Calculated properties

According to r2SCAN, the skutterudite cobalt triarsenide(100) surface (Im-3) has a ΔE_F* (r2SCAN) of -0.112 eV. According to r2SCAN, the Zr₂HfO(021) surface (C2/c) (slab: large) has a ΔE_F* (r2SCAN) of -3.343 eV. At the r2SCAN level, the AgHf₂(001) surface (I4/mmm) shows a ΔE_F* (r2SCAN) of -2.042 eV. According to r2SCAN, the AgTiZr(001) surface (I4mm) has a ΔE_F* (r2SCAN) of -2.654 eV. At the r2SCAN level, the Co₄MgTb(111) surface (F-43m) shows a ΔE_F* (r2SCAN) of -2.332 eV. At the r2SCAN level, the Fe₄MnB₂P(102) surface (I4/mcm) (slab: large) shows a ΔE_F* (r2SCAN) of -1.214 eV. According to r2SCAN, the GaNb₃C(130) surface (Cmcm) has a ΔE_F* (r2SCAN) of -2.232 eV. At the r2SCAN level, the AlCoMn₂(110) surface (F-43m) shows a ΔE_F* (r2SCAN) of -1.242 eV. At the r2SCAN level, the AlNiZr(11-21) surface (P-62m) shows a ΔE_F* (r2SCAN) of -2.481 eV. At the r2SCAN level, the AgNi₂Zr₂(201) surface (P4/mbm) shows a ΔE_F* (r2SCAN) of -2.561 eV. According to r2SCAN, the Mo₃Nb₄Ti(001) surface (Pmmm) has a ΔE_F* (r2SCAN) of -2.667 eV. At the r2SCAN level, the FeVAs₂(011) surface (Pmc2₁) shows a ΔE_F* (r2SCAN) of -1.944 eV. According to r2SCAN, the (311) surface of FeCo4Ni8 (C2/m) has a ΔE_F* (r2SCAN) of -0.902 eV. At the r2SCAN level, the Cu₄ZrSi₂(211) surface (P4₂/mnm) shows a ΔE_F* (r2SCAN) of -1.782 eV. According to r2SCAN, the Zr₅Hf₃N₈(01-12) surface (R-3m) has a ΔE_F* (r2SCAN) of -2.605 eV. At the r2SCAN level, the Ni₈U(301) surface (I4/mmm) shows a ΔE_F* (r2SCAN) of -1.54 eV.